Calculated properties

1. Be₃ZnS₂Se₂ (R3m, no. 160): SevenNet-l3i5 (machine-learned potential) average volume per atom 17.4 Å³/atom
2. LaNiAl3 (I4mm): SOGGA average volume per atom 18.7 Å³/atom
3. ScTaIr₂ (Pm, no. 6): DFT-r2SCAN average volume per atom 16.4 Å³/atom
4. Li₂ScTlS₂Se₂ (P1, no. 1), -1.5% strain applied along the [010] axis: DFT-HSE06 average volume per atom 24.9 Å³/atom